When Ta2Ru2VN5 (P-6m2) is calculated with PBEsol, the lowest zone-centre optic mode frequency (negative when imaginary) is -151.9 cm^-1. When tetragonal CuCd<sub>2</sub>AlS<sub>4</sub> (I-4) (keeping the CuHg<sub>2</sub>AlS<sub>4</sub> lattice) is calculated with PET-OMAD-S (machine-learned potential), the lowest zone-centre optic mode frequency (negative when imaginary) is 63.32 cm^-1. When alpha-SnS ((001) biaxial strain, ε<sub>∥</sub> = +3%, ε<sub>⊥</sub> = 0) is calculated with PBEsol, the lowest zone-centre optic mode frequency (negative when imaginary) is 33.01 cm^-1. When rhombohedral CsK<sub>2</sub>Ag<sub>3</sub>Sb<sub>2</sub> (R-3m) is calculated with PBEsol, the lowest zone-centre optic mode frequency (negative when imaginary) is 48.27 cm^-1. When Mg3ZnO4 (R-3m) is calculated with PBEsol, the lowest zone-centre optic mode frequency (negative when imaginary) is 126.2 cm^-1, the average κ<sub>L</sub> at room temperature is 11.13 W/(m K), the lattice contribution to the thermal conductivity normal to the c axis at room temperature is 13.98 W/(m K), the κ<sub>L</sub>,c(300 K) is 5.424 W/(m K) and the lattice thermal conductivity (κ<sub>xx</sub> + κ<sub>yy</sub> + κ<sub>zz</sub>)/3 at room temperature with one isotope per element is 11.60 W/(m K). We ran r2SCAN on tetragonal Ba<sub>2</sub>HFCl<sub>2</sub> (P-4m2) and found that its lowest zone-centre optic mode frequency (negative when imaginary) is 81.51 cm^-1, its mean clamped-ion dielectric constant is 3.106, its long-wavelength refractive index n<sub>∞</sub> averaged over polarisation directions is 1.762 and its Δn (n<sub>e</sub> − n<sub>o</sub>) is -0.005. Experimentally, CuAlO2 (delafossite, R-3m) has a thermal conductivity of 3.5 W/(m K) (298 K, bulk material). When 2H delafossite CuAlO<sub>2</sub> is calculated with PBEsol, the lowest zone-centre optic mode frequency (negative when imaginary) is 71.51 cm^-1, the average κ<sub>L</sub> at room temperature is 60.39 W/(m K), the lattice contribution to the thermal conductivity normal to the c axis at room temperature is 53.84 W/(m K), the κ<sub>L</sub>,c(300 K) is 73.47 W/(m K) and the lattice thermal conductivity (κ<sub>xx</sub> + κ<sub>yy</sub> + κ<sub>zz</sub>)/3 at room temperature with one isotope per element is 61.22 W/(m K). When trigonal BaLaAg<sub>2</sub>Zn<sub>2</sub> (P-3m1) is calculated with HSE06, the lowest zone-centre optic mode frequency (negative when imaginary) is 49.79 cm^-1. When monoclinic SiSeH<sub>2</sub> (Cm) is calculated with rVV10 (remark: doubtful), the lowest zone-centre optic mode frequency (negative when imaginary) is 96.95 cm^-1. When rhombohedral MgCd<sub>2</sub>ZnS<sub>4</sub> (R3m) is calculated with r²SCAN+D4, the lowest zone-centre optic mode frequency (negative when imaginary) is 33.27 cm^-1, the mean clamped-ion dielectric constant is 5.015 and the long-wavelength refractive index n<sub>∞</sub> averaged over polarisation directions is 2.240. We ran PBEsol on monoclinic Zr<sub>2</sub>TaNbO<sub>8</sub>F<sub>2</sub> (P2) (biaxially strained by +2.25% in the (001) plane) and found that its lowest zone-centre optic mode frequency (negative when imaginary) is 98.41 cm^-1. When ZnPbO3 (R32) is calculated with PBEsol, the lowest zone-centre optic mode frequency (negative when imaginary) is 94.69 cm^-1. We ran LC-ωPBE on trigonal CdBeZn<sub>2</sub>S<sub>4</sub> (P3m1) (keeping the MgBeZn<sub>2</sub>S<sub>4</sub> lattice) and found that its lowest zone-centre optic mode frequency (negative when imaginary) is 44.12 cm^-1. When monoclinic GaVO<sub>4</sub> (P2/c) is calculated with SevenNet-l3i5 (machine-learned potential), the lowest zone-centre optic mode frequency (negative when imaginary) is 119.2 cm^-1. When tetragonal BaCdGa<sub>2</sub>Al (I-4m2) is calculated with HSE06, the lowest zone-centre optic mode frequency (negative when imaginary) is 72.34 cm^-1. We ran LDA on hexagonal TiS (P-6m2) and found that its lowest zone-centre optic mode frequency (negative when imaginary) is 354.3 cm^-1. We ran r²SCAN+D3(BJ) on monoclinic N<sub>2</sub>SeS<sub>2</sub>O<sub>2</sub> (C2/c) (0.5 GPa) and found that its lowest zone-centre optic mode frequency (negative when imaginary) is 29.99 cm^-1. We ran LDA on trigonal SrIn<sub>2</sub>H<sub>2</sub> (P-3m1) and found that its lowest zone-centre optic mode frequency (negative when imaginary) is 89.14 cm^-1. We ran WC on cubic Mg<sub>6</sub>Al<sub>2</sub>N (Fm-3m) (keeping the Mg<sub>6</sub>In<sub>2</sub>N lattice) and found that its lowest zone-centre optic mode frequency (negative when imaginary) is 121.2 cm^-1. We ran r2SCAN on NiSnF6 (R-3) (-3% uniaxial strain along [0001]) and found that its lowest zone-centre optic mode frequency (negative when imaginary) is 134.6 cm^-1. We ran PBEsol on monoclinic BeZn<sub>4</sub>Se<sub>2</sub>Te<sub>3</sub> (Cm) and found that its lowest zone-centre optic mode frequency (negative when imaginary) is 46.53 cm^-1. When monoclinic Sn<sub>2</sub>OBr<sub>2</sub> (C2/m) is calculated with r²SCAN+rVV10, the lowest zone-centre optic mode frequency (negative when imaginary) is 38.45 cm^-1. When CuO (P42/mmc) (+1.5% biaxial strain in the (100) plane) is calculated with r2SCAN, the lowest zone-centre optic mode frequency (negative when imaginary) is 174.3 cm^-1. We ran r2SCAN on rhombohedral BiCrF<sub>6</sub> (R-3) and found that its lowest zone-centre optic mode frequency (negative when imaginary) is 117.9 cm^-1. We ran PBEsol on rhombohedral ordered Sr<sub>0.5</sub>Ca<sub>0.5</sub>Br (R-3m) and found that its lowest zone-centre optic mode frequency (negative when imaginary) is 32.44 cm^-1. We ran PBEsol on trigonal Lu<sub>2</sub>PdAl<sub>6</sub> (P-3m1) and found that its lowest zone-centre optic mode frequency (negative when imaginary) is 83.26 cm^-1, its phonon-limited in-plane resistivity ρ<sub>ab</sub> at room temperature is 31.29 micro-ohm cm, its c-axis resistivity due to electron-phonon scattering at room temperature is 33.12 micro-ohm cm, its λ<sub>ep</sub> is 0.550 and its electronic mean free path at room temperature is 5.479 nm. We ran PET-OMAD-S (machine-learned potential) on orthorhombic In<sub>3</sub>AlNSb<sub>3</sub> (Amm2) ([010]–[001] shear strain: +3%) and found that its lowest zone-centre optic mode frequency (negative when imaginary) is 27.45 cm^-1. We ran MACE-MPA-0 (machine-learned potential) on monoclinic Bi<sub>2</sub>Te<sub>2</sub>O<sub>7</sub> (C2/m) and found that its lowest zone-centre optic mode frequency (negative when imaginary) is -75.06 cm^-1. We ran HSE06 on trigonal CaMn<sub>2</sub>As<sub>2</sub> (P-3m1) (biaxially strained by +2% in the (0001) plane) (remark: not the ground state) and found that its lowest zone-centre optic mode frequency (negative when imaginary) is 91.71 cm^-1. When orthorhombic Zr<sub>2</sub>Ru<sub>3</sub>GeSi<sub>3</sub> (Amm2) is calculated with PBEsol, the lowest zone-centre optic mode frequency (negative when imaginary) is 45.59 cm^-1. We ran HSE06+D3 on montroydite (HgO) (Pnma) (+1% biaxial strain in the (001) plane) and found that its lowest zone-centre optic mode frequency (negative when imaginary) is 37.12 cm^-1. When PdAuAgSn2 (P3m1) is calculated with PBEsol, the lowest zone-centre optic mode frequency (negative when imaginary) is 46.25 cm^-1.